Simulation summary

According to r2SCAN-L, ordered Hg0.5Zn0.5S0.875Se0.125 (P3m1) (remark: doubtful: the gap is so narrow that the bands may be crossed or inverted) has a calculated band gap of 0.1 eV.

At the HSE06 level, Ag3InGa2O6 (C2/m) shows a calculated band gap of 1.9 eV.

At the DD-RSH-CAM level, InSbS3 (C2/m) (+0.5% biaxial strain in the (100) plane) shows a calculated band gap of 1.8 eV.

According to r2SCAN, ordered YHf0.75Zr0.25As (C2/m) has a calculated band gap of 0.0 eV.